harmonic transition-state theory on r2SCAN+rVV10//rev-vdW-DF2 gives the reaction cyclo[CH2CHCHCHCHCH]* → C6H6* + H* on Mo(110) (remark: the same calculation in rev-vdW-DF2 missed its lab check on barriers) a base-10 logarithm of the forward reaction rate constant in s⁻¹ at 200 °C of 12.7, a base-10 logarithm of the forward reaction rate constant in s⁻¹ at 300 °C of 12.8, a base-10 logarithm of the forward reaction rate constant in s⁻¹ at 400 °C of 12.9 and a common logarithm of the rate constant of the back reaction in s⁻¹ per site, at 300 °C and unit coverages of 4.1.
harmonic transition-state theory on rev-vdW-DF2 predicts that the reaction Rh(CH2CHCH2)2* → Rh(CH2CHCH2)* + CH2CHCH2* on Si-terminated MnP-type RhSi(011) (axes b < a < c) (remark: this method missed its lab check on barriers) has a base-10 logarithm of the forward reaction rate constant in s⁻¹ at 200 °C of 8.9, a base-10 logarithm of the forward reaction rate constant in s⁻¹ at 300 °C of 9.7, a base-10 logarithm of the forward reaction rate constant in s⁻¹ at 400 °C of 10.3 and a common logarithm of the rate constant of the back reaction in s⁻¹ per site, at 300 °C and unit coverages of 4.2.
harmonic transition-state theory on RPBE//rev-vdW-DF2 predicts that the reaction Mo(cyclo[CCHCHCHCHCH])(C6H6)* → Mo(C6H6)* + cyclo[CCHCHCHCHCH]* on Si-terminated tetragonal MoSi2(112) (remark: the path may rise further; only an estimate, as no saddle converged) has a base-10 logarithm of the forward reaction rate constant in s⁻¹ at 200 °C of 5.9, a base-10 logarithm of the forward reaction rate constant in s⁻¹ at 300 °C of 7.1, a base-10 logarithm of the forward reaction rate constant in s⁻¹ at 400 °C of 7.9 and a common logarithm of the rate constant of the back reaction in s⁻¹ per site, at 300 °C and unit coverages of -7.5.
harmonic transition-state theory on RPBE//rev-vdW-DF2 gives the dissociation of adsorbed CH3CNH into adsorbed CH2CNH and H on Rh(111) a base-10 logarithm of the forward reaction rate constant in s⁻¹ at 200 °C of 3.4, a base-10 logarithm of the forward reaction rate constant in s⁻¹ at 300 °C of 5.0, a base-10 logarithm of the forward reaction rate constant in s⁻¹ at 400 °C of 6.2 and a common logarithm of the rate constant of the back reaction in s⁻¹ per site, at 300 °C and unit coverages of 7.6.
harmonic transition-state theory on r2SCAN+rVV10//rev-vdW-DF2 gives the reaction Ru(dmbd)(CO)3* + O* → Ru(dmbd)(CO)2* + CO2* on Ru(0001) (dmbd: 2,3-dimethylbutadiene) (remark: the same calculation in rev-vdW-DF2 missed its lab check on barriers; a ligand is bound by another atom than usual; only an estimate, as no saddle converged) a log₁₀(k_1/s⁻¹), forward step, per site with θ = 1 for each adsorbed reactant, T = 200 °C of -7.9, a log₁₀(k_1/s⁻¹), forward step, per site with θ = 1 for each adsorbed reactant, T = 300 °C of -4.1 and a log₁₀(k_1/s⁻¹), forward step, per site with θ = 1 for each adsorbed reactant, T = 400 °C of -1.4.
harmonic transition-state theory on rev-vdW-DF2 gives SiH2Cl2* → SiH2Cl* + Cl* on Si-terminated C54-TiSi2(111) with 8.8 Br/nm² preadsorbed (surface cell area 1.36 nm²) (remark: this method missed its lab check on clean surfaces' barriers; the surface itself rearranges; the layer rearranges into a lower form than its reference; the layer has a lower arrangement that the search missed; counts from the reactant's rearranged layer; the top may be too high, as its layer is in a higher form than the reactant's; the search may have missed a lower arrangement of the layer; may include a further rebuilding of the surface; the layer is metastable; only an estimate, as no saddle converged) a base-10 logarithm of the forward reaction rate constant in s⁻¹ at 200 °C of -18.6, a base-10 logarithm of the forward reaction rate constant in s⁻¹ at 300 °C of -13.4 and a base-10 logarithm of the forward reaction rate constant in s⁻¹ at 400 °C of -9.7.
harmonic transition-state theory on rev-vdW-DF2 gives Ti(NH)Cl3(ads) → Ti(NH)Cl2(ads) + Cl(ads) on TiN(100) with mixed N/Ti termination (remark: this method missed its lab check on barriers) a base-10 logarithm of the forward reaction rate constant in s⁻¹ at 200 °C of 4.0, a base-10 logarithm of the forward reaction rate constant in s⁻¹ at 300 °C of 5.6, a base-10 logarithm of the forward reaction rate constant in s⁻¹ at 400 °C of 6.7 and a common logarithm of the rate constant of the back reaction in s⁻¹ per site, at 300 °C and unit coverages of 9.7.
harmonic transition-state theory on r2SCAN+rVV10//rev-vdW-DF2 predicts that CH3C(C)CCH2(a) → CH3CC(a) + CH2C(a) on the (110) face of CsCl-prototype RuSi terminated by both Ru and Si (remark: the same calculation in rev-vdW-DF2 missed its lab check on barriers) has a base-10 logarithm of the forward reaction rate constant in s⁻¹ at 200 °C of 2.2, a base-10 logarithm of the forward reaction rate constant in s⁻¹ at 300 °C of 4.3, a base-10 logarithm of the forward reaction rate constant in s⁻¹ at 400 °C of 5.7 and a common logarithm of the rate constant of the back reaction in s⁻¹ per site, at 300 °C and unit coverages of 6.8.
harmonic transition-state theory on optB88-vdW//rev-vdW-DF2 predicts that the conversion of AlCl* + H* to Al* + HCl* over the tungsten (110) surface (remark: the same calculation in rev-vdW-DF2 missed its lab check on barriers) has a log₁₀(k_1/s⁻¹), forward step, per site with θ = 1 for each adsorbed reactant, T = 200 °C of -11.0, a log₁₀(k_1/s⁻¹), forward step, per site with θ = 1 for each adsorbed reactant, T = 300 °C of -6.8, a log₁₀(k_1/s⁻¹), forward step, per site with θ = 1 for each adsorbed reactant, T = 400 °C of -3.8 and a common logarithm of the rate constant of the back reaction in s⁻¹ per site, at 300 °C and unit coverages of 12.1.
harmonic transition-state theory on RPBE//rev-vdW-DF2 predicts that the reaction Ir(EtCp)(CO)2* → Ir(CO)2* + (EtCp)* on Ir(111) has a base-10 logarithm of the forward reaction rate constant in s⁻¹ at 200 °C of 10.2, a base-10 logarithm of the forward reaction rate constant in s⁻¹ at 300 °C of 10.7, a base-10 logarithm of the forward reaction rate constant in s⁻¹ at 400 °C of 11.1, a common logarithm of the rate constant of the back reaction in s⁻¹ per site, at 300 °C and unit coverages of 5.8 and a log10 γ at 300 °C, γ = reaction probability per gas-surface collision of -0.1.
harmonic transition-state theory on rev-vdW-DF2 gives the reaction Al(C2H5)2F* → Al(C2H5)2* + F* on Al/Rh-terminated RhAl(110) (remark: this method missed its lab check on barriers) a base-10 logarithm of the forward reaction rate constant in s⁻¹ at 200 °C of 5.1, a base-10 logarithm of the forward reaction rate constant in s⁻¹ at 300 °C of 6.7, a base-10 logarithm of the forward reaction rate constant in s⁻¹ at 400 °C of 7.9, a common logarithm of the rate constant of the back reaction in s⁻¹ per site, at 300 °C and unit coverages of 12.5 and a log10 γ at 300 °C, γ = reaction probability per gas-surface collision of 0.0.
harmonic transition-state theory on RPBE//rev-vdW-DF2 predicts that CH3CCH_ad → CH3CC_ad + H_ad on IrSi (011) (Si-terminated, axes b < a < c) has a base-10 logarithm of the forward reaction rate constant in s⁻¹ at 200 °C of 0.7, a base-10 logarithm of the forward reaction rate constant in s⁻¹ at 300 °C of 2.9, a base-10 logarithm of the forward reaction rate constant in s⁻¹ at 400 °C of 4.4, a common logarithm of the rate constant of the back reaction in s⁻¹ per site, at 300 °C and unit coverages of 6.3 and a log10 γ at 300 °C, γ = reaction probability per gas-surface collision of -4.2.
harmonic transition-state theory on RPBE//rev-vdW-DF2 gives bond cleavage in Mo(NH)F2* yielding Mo(NH)F* and F* on the Mo/N-terminated (001) facet of β-phase Mo2N a base-10 logarithm of the forward reaction rate constant in s⁻¹ at 200 °C of 6.9, a base-10 logarithm of the forward reaction rate constant in s⁻¹ at 300 °C of 7.9, a base-10 logarithm of the forward reaction rate constant in s⁻¹ at 400 °C of 8.7 and a common logarithm of the rate constant of the back reaction in s⁻¹ per site, at 300 °C and unit coverages of 7.6.
harmonic transition-state theory on r2SCAN+rVV10//rev-vdW-DF2 gives the AlH3* + CuI* → AlH3I* + Cu* step on the (001) surface of θ-CuAl2 with Al termination (remark: the same calculation in rev-vdW-DF2 missed its lab check on barriers) a log₁₀(k_1/s⁻¹), forward step, per site with θ = 1 for each adsorbed reactant, T = 200 °C of 5.0, a log₁₀(k_1/s⁻¹), forward step, per site with θ = 1 for each adsorbed reactant, T = 300 °C of 6.4 and a log₁₀(k_1/s⁻¹), forward step, per site with θ = 1 for each adsorbed reactant, T = 400 °C of 7.3.